Computed values

Formula  System  Theory  C-O distance at the transition state (a bond that the reaction forms) [Å]  C-H distance at the transition state (a bond that the reaction forms) [Å]  Scissile O–H bond length in the transition structure [Å]  Scissile C–C bond length in the transition-state geometry [Å]  Lower limit of the transition-state imaginary vibrational frequency [cm-1]
diamond(111), with one H on each top C atom  etch step (*C)3CH + H2O(g) → (*C)2CH(OH) + *CH (H2O breaking the C-C back bond), 0.88 nm² cell  r²SCAN+rVV10  1.95  1.08  2.03  2.37  493